ωB97X-D3(BJ) gives the transition state for the gas-phase ligand-exchange reaction ReF₆ + Al(C₂H₅)₃ → Re(C₂H₅)F₅ + Al(C₂H₅)₂F (along the doublet reaction coordinate) an interatomic distance R(Re-F) of the cleaving bond of 1.92 Å, a Mayer bond order (MBO) of the Re–F bond being broken of 0.70, an interatomic distance R(Al-C) of the cleaving bond of 2.02 Å, a Mayer bond order (MBO) of the Al–C bond being broken of 0.83, a length of the developing rhenium–carbon bond of 3.13 Å and a Mayer bond order of the forming Re-C bond of 0.25.